DFT-r2SCAN run on Ag7Au2 in P-31m, #162 finished: formation energy = 0.0 eV atom⁻¹
DFT-r2SCAN run on Al in Pm-3n, #223 finished: Re(ε) at 633 nm = -58, imaginary part of the dielectric function at 633 nm = 18
DFT-r2SCAN run on SrRhZnSn2 in P4/nmm, #129 finished: Re(ε) at 633 nm = -2.5, imaginary part of the dielectric function at 633 nm = 20
r2SCAN+rVV10 run on Sr3Sn2N2 in P21/m finished: density of states at the Fermi level with spin-orbit coupling = 0.19 per eV per atom
DFT-r2SCAN run on La3Ni2Pt7 in R-3m finished: atomic volume = 18 Å^3/atom
DFT-r2SCAN run on Cs2RuO2F4 in C2/m, #12 finished: principal component of the electric field gradient at the cesium site = -2.22 ×10²¹ V/m², EFG asymmetry parameter η at the Cs site = 0.73, modulus of the cesium nuclear quadrupole coupling e²Qq/h = 0.184 MHz, maximum cesium nuclear quadrupole resonance (NQR) frequency = 0.037 MHz, principal component of the electric field gradient at the ruthenium site = -12.8 ×10²¹ V/m², EFG asymmetry parameter η at the Ru site = 0.05
DFT-r2SCAN run on Ti4PN2 in Cmcm finished: optical absorption per unit volume of a small spherical particle in water between 400 and 700 nm = 18 μm²/μm³, optical absorption per unit volume of a small spherical particle in water between 700 and 1350 nm = 4.4 μm²/μm³
r2SCAN+rVV10 run on Na2NpPuCl8 in P2/m, #10 finished: N_v at 300 K = 6.4e+20 cm^-3, ΔE to next VB (same spin) = 0.07 eV, ΔE to VB top of opposite spin = 2.59 eV